Calculations on RhSc2Zn in Fm-3m, No. 225 with PET-MAD-S 1.6 (machine-learned potential) yield a heat of formation of -0.75 eV atom⁻¹.